When RuPtCu2Al8 (C222) is calculated with LDA, the average DOS within approximately ±0.4 eV of the Fermi level is 0.422 states/eV per atom. We ran CHGNet 0.3.0 (machine-learned potential) on ZnCd (Pm-3m) (at 1 GPa) and found that its mean atomic volume is 18.6 A^3/atom. When TaNbCo3Cu3 (P-6m2) (+2.4% biaxial strain in the (11-20) plane, other dimensions held) is calculated with GGA-PBEsol, the average DOS within approximately ±0.2 eV of the Fermi level is 0.838 states/eV per atom, the E_strain is 21.34 meV/atom and the mean in-plane stress σ_∥ (positive = tensile) is 10.97 GPa. When Ta3Zr2CrN6 (P3m1) is calculated with LAK (remark: doubtful: it includes the strain energy of another functional's geometry), the formation energy from the elements is -0.99 eV/atom. We ran revPBE on HfTaMo2Si4 (Pmmm) and found that its average DOS within approximately ±0.2 eV of the Fermi level is 0.577 states/eV per atom. We ran LDA on CuAu-ordered GaAlN2 and found that its mean atomic volume is 10.9 A^3/atom. When NiAl2 (P-3m1) is calculated with rVV10, the formation energy from the elements is -0.31 eV/atom. When CaMgAsCl (Pmm2) is calculated with PET-OMat-S (machine-learned potential), the polycrystalline shear modulus in the Voigt-Reuss-Hill approximation is 22.85 GPa, the VRH Young's modulus is 56.64 GPa, the Poisson's ratio from the Hill-averaged bulk and shear moduli is 0.239, the v_L (polycrystal) is 4.783 km s⁻¹, the S-wave velocity of the polycrystalline material is 2.800 km s⁻¹ and the Debye temperature (elastic) is 316.6 K. When WMo (Cmmm) (+2% biaxial strain in the (001) plane, other dimensions held) is calculated with MACE-MPA-0 (machine-learned potential), the E_strain is 27.67 meV/atom and the mean in-plane stress σ_∥ (positive = tensile) is 13.09 GPa. When Ag6InSn (P4/mmm) is calculated with revPBE, the formation energy from the elements is 0.00 eV/atom. When Pb3HfTi2O9 (Cmmm) is calculated with HSE, the calculated minimum direct energy gap is 3.354 eV. When wurtzite AlAs (P6_3mc) (+3% biaxial strain parallel to (0001), zero out-of-plane strain) is calculated with GGA-PBE, the ⟨d_NN⟩ is 2.515 Å, the minimum first-shell coordination distance d_min of As is 2.515 Å and the distance from arsenic to the furthest atom in its first coordination sphere is 2.537 Å. We ran B3LYP+D3(BJ)-ATM on SnTi2O6 (C2) (+1.5% biaxial strain in the (001) plane) and found that its calculated energy band gap is 5.54 eV. We ran GGA-PBEsol on Al5As4Sb (I-4m2) (-1% equibiaxial strain in (001)) and found that its lowest Γ-point phonon frequency excluding acoustic modes (imaginary reported as negative) is 56.18 cm-1. When Y2Sc3In2N7 (R3m) (+0.5% equibiaxial strain in (0001)) is calculated with PET-OMat-S+D3(BJ) (machine-learned potential), the E_strain is 0.790 meV/atom and the mean in-plane stress σ_∥ (positive = tensile) is 2.002 GPa. We ran GGA-PBEsol on zinc-blende InSb (under uniaxial strain of +2.4% in the [111] direction) and found that its E_strain is 4.072 meV/atom and its stress along the uniaxial loading direction (positive for tension) is 1.605 GPa. We ran mBJ on Zn3SeTe2 (P3m1) and found that its CBM effective mass is 0.21 m_e. Measurements on unstrained NiAs2 (rammelsbergite, Pnnm) find a density of 7.1 g/cm³ (specific gravity of natural mineral, ±0.1). We ran GGA-PBEsol on NiAs2 (Fm-3m) (under uniaxial strain of +1% in the [110] direction) and found that its crystal density is 7.150 g/cm³, its ⟨d_NN⟩ is 2.495 Å, its minimum first-shell coordination distance d_min of Ni is 2.495 Å, its distance from nickel to the furthest atom in its first coordination sphere is 2.516 Å and its strain averaged over the two transverse directions is -0.381 %. We ran GGA-PBEsol on Sc2B3N5 (R3m) and found that its harmonic average of the effective mass of holes over crystal directions is 0.755 m_e. We ran MACE-MPA-0 (machine-learned potential) on Ta2VC3 (P-3m1) (under uniaxial strain of -2.4% in the [0001] direction) and found that its E_strain is 8.238 meV/atom and its stress along the uniaxial loading direction (positive for tension) is -10.42 GPa. When KBiHf2O6 (Fm-3m) is calculated with MACE-MPA-0 (machine-learned potential), the mean atomic volume is 14.0 A^3/atom. We ran HSE06@PBE on a sheet of WMoTe4 (biaxial in-plane strain ε = +2.4%) and found that its calculated minimum direct energy gap is 1.453 eV. When InGaAl2N4 (Cm) is calculated with GGA-PBE, the CBM effective mass is 0.18 m_e. We ran r²SCAN on SiGe (P3m1) and found that its polycrystalline shear modulus in the Voigt-Reuss-Hill approximation is 62.90 GPa, its VRH Young's modulus is 151.3 GPa, its elastic tensor component C11 is 179.5 GPa, its elastic tensor component C12 is 45.12 GPa and its elastic tensor component C13 is 27.08 GPa.